Na2LiPSe4 in I-4 / HSE06 / volume per atom: 25.0 Å³ per atom
PtY₂ in Pnma, -1% biaxial strain in the (100) plane / PBEsol / volume per atom: 24.0 Å³ per atom